DFT results

Q: What does DFT (r2SCAN) give for Fe13Ge3 (No. 221) (+1.5% uniaxial deformation along [110])?
A: The density of states within about 0.4 eV of the Fermi level is 0.629 states/eV per atom, the spin polarisation near the Fermi level is -44.09 %, the largest spin moment on one atom is 2.889 μB, the energy relative to the unstrained cell is -0.072 meV/atom and the uniaxial stress, positive in tension is 0.692 GPa.

Q: What does DFT (PBEsol) give for AgBiSb2Te4 (No. 69)?
A: The density of states within about 0.4 eV of the Fermi level is 0.455 states/eV per atom.

Task: estimate the DFT (LDA) result for B4Mo3V (No. 36) (50% unlike-species pairs, Cmc21 ordering).
Answer: density of states within about 0.4 eV of the Fermi level 0.532 states/eV per atom

Task: estimate the r2SCAN+SOC result for AlPd2Sn (No. 14).
Answer: density of states within about 0.4 eV of the Fermi level 0.267 states/eV per atom

Q: What does r2SCAN+D3(BJ) give for ordered NbTe0.25S1.75 (No. 156)?
A: The density of states within about 0.4 eV of the Fermi level is 0.520 states/eV per atom.

Q: What does HISS give for Ca5Hg5LiSn (No. 44)?
A: The density of states within about 0.4 eV of the Fermi level is 0.397 states/eV per atom.

Task: estimate the DFT (PBEsol) result for NiAgB2F8 (P-3m1).
Answer: density of states within about 0.4 eV of the Fermi level 0.282 states/eV per atom, spin polarisation near the Fermi level -83.51 % and largest spin moment on one atom 1.085 μB

Task: estimate the DFT (r2SCAN) result for AgAuMo16 (No. 12) (uniaxial ε_[100] = +1.6%, ε_⊥ = 0).
Answer: density of states within about 0.4 eV of the Fermi level 0.822 states/eV per atom, energy relative to the unstrained cell 3.784 meV/atom and uniaxial stress, positive in tension 4.724 GPa

Q: What does DFT (LDA) give for YNi4B (P6/mmm) (-0.5% biaxial strain in the (0001) plane)?
A: The density of states within about 0.4 eV of the Fermi level is 0.584 states/eV per atom.

Task: estimate the DFT (LDA) result for S7SeSn2Ta2 (No. 156).
Answer: density of states within about 0.4 eV of the Fermi level 0.319 states/eV per atom

Task: estimate the SOGGA result for Ta3WB4 (Pm).
Answer: density of states within about 0.4 eV of the Fermi level 0.278 states/eV per atom

Q: What does r2SCAN+rVV10 give for GeScTe4 (No. 36) (under 6 GPa pressure)?
A: The density of states within about 0.4 eV of the Fermi level is 0.359 states/eV per atom.